Calculated properties

(10-11) twinning boundary in the WC-type phase of TaN by DFT-r2SCAN (remark: not checked against measurements) → EGB 1.628 J m⁻², excess volume per unit area 0.28 Å
amorphous In-Ga-Zn oxide (In:Ga:Zn = 2:2:1), In atom (bonded to 5 O; to 4 O without the defect; 3.76 Å from the defect) at interstitial H (charge -1; as H on metal; nearest metals Zn at 1.6 Å, In at 2.1 Å, Ga at 2.7 Å, In at 2.8 Å and In at 3.3 Å) by DFT-r2SCAN (remark: such values missed their lab check, which had only other elements; a learned potential made the glass; usually not the lowest form at this charge; includes a lasting rearrangement of the glass) → C_Q(¹¹⁵In) 189 MHz, quadrupolar asymmetry 0.47
alpha-quartz SiO2, P at the O position, chemical potentials referenced to the elemental phases by r2SCAN with HSE06 band edges (remark: not converged with the cell's size; not checked against measurements) → energy of defect formation with the Fermi level at the gap centre 6.83 eV, defect charge state q (EF at midgap) 0.00 e
an isolated pair of neutral Mo and Ba atoms, lowest electronic state found, relative to the separate atoms by scalar-relativistic LDA (remark: not checked against measurements) → interaction energy at a separation of 2.4 Å -1.315 eV, interaction energy at a separation of 2.6 Å -1.375 eV